When H in an interstitial position in hexagonal GaN (charge 0, spin 1/2, about C3v symmetry, nucleus: Ga with 4 N at 1.94 to 1.95 Å, 4.06 Å from the atom with the most spin, mean of 3 alike) is calculated with DD-PBE0 on HSE06 geometries (remark: this charge is never the stable one), the ⁶⁹Ga quadrupole coupling constant is 2.40 MHz and the Voronoi spin population of the atom is 0.014 electrons.